First-principles data

alpha-germanium(IV) nitride | DFT (PBE) | average electron effective mass 0.24 mₑ
trigonal LaLuO<sub>3</sub> (lanthanum lutetium oxide) (P3m1) | DFT (PBEsol) | average electron effective mass 1.15 mₑ
orthorhombic ZrGeO<sub>4</sub> (zirconium germanate) (Cmmm) | DFT (PBEsol) | average electron effective mass 0.35 mₑ
monoclinic Cd<sub>4</sub>S<sub>3</sub>Se (Pm) | DFT (PBEsol) | average electron effective mass 0.10 mₑ
Ge2N2O (Cc), +1% uniaxial strain along [010], other dimensions held | optB86b-vdW | average electron effective mass 0.31 mₑ
rhombohedral Y<sub>2</sub>La<sub>4</sub>O<sub>9</sub> (R3), (0001) in-plane biaxial strain of -0.5% | DFT (PBE) | average electron effective mass 1.18 mₑ
orthorhombic Al<sub>2</sub>InN<sub>3</sub> (Cmc2<sub>1</sub>), uniaxial strain ∥ [001]: -0.75% | r2SCAN+rVV10 | average electron effective mass 0.26 mₑ
trigonal Mo<sub>2</sub>SSe<sub>3</sub> (P3m1), (0001) in-plane biaxial strain of -1% | DFT-LDA | average electron effective mass 0.55 mₑ
hexagonal MoZrS<sub>4</sub> (P-6m2) | GFN1-xTB (tight binding) (remark: doubtful: it relaxed to a cell whose proportions differ from the given one's by over 8%) | average electron effective mass 6.55 mₑ
orthorhombic Cr<sub>2</sub>GeO<sub>4</sub>F<sub>2</sub> (Pnma), lattice fixed to that of V<sub>2</sub>GeO<sub>4</sub>F<sub>2</sub> | r2SCAN meta-GGA | average electron effective mass 1.46 mₑ
monoclinic SnCoNa<sub>2</sub>O<sub>4</sub> (C2/m), (001) in-plane biaxial strain of -2% | r2SCAN meta-GGA (remark: doubtful) | average electron effective mass 0.76 mₑ
Sc2LaAlO6 (R3) | DFT (PBE) | average electron effective mass 1.28 mₑ
monoclinic Al<sub>5</sub>PAs<sub>2</sub>Sb<sub>2</sub> (Cm), +2.4% [001] uniaxial strain, lateral dimensions fixed | PBE+D3(BJ) (remark: doubtful) | average electron effective mass 0.37 mₑ
15R-silicon carbide (R3m), (0001) in-plane biaxial strain of +0.5% | mBJ | average electron effective mass 0.38 mₑ; vs lab value: unstrained SiC (15R, R3m): electron mass = 1 m_e
tetragonal SnTiCa<sub>2</sub>O<sub>6</sub> (P4/mmm) | DFT (PBE) (remark: doubtful) | average electron effective mass 0.68 mₑ
monoclinic Ti<sub>3</sub>HfO<sub>8</sub> (C2/m), +1.5% [001] uniaxial strain, lateral dimensions fixed | WC (remark: doubtful) | average electron effective mass 0.93 mₑ